crystal  system  theory  backward pull on the N atom 4.65 fs into the trajectory [eV/Å]  backward pull on the N atom 9.81 fs into the trajectory [eV/Å]  backward pull on the N atom 14.86 fs into the trajectory [eV/Å]  backward pull on the N atom 23.07 fs into the trajectory [eV/Å]  backward pull on the N atom 32.5 fs into the trajectory [eV/Å]  backward pull on the N atom 52.29 fs into the trajectory [eV/Å]
surface obtained by adding 8.4 O atoms per nm² to the bare (100) face of TiN  recoil ejection of N from the surface, individual trajectory of nitrogen recoiling perpendicularly outward from 2.26 Å below the slab's highest atom, initial kinetic energy 10.14 eV, 3 N–Ti bonds to the surface, 0 K, 0.71 nm² cell  r2SCAN molecular dynamics  3.73  5.40  4.03  3.16  2.35  1.07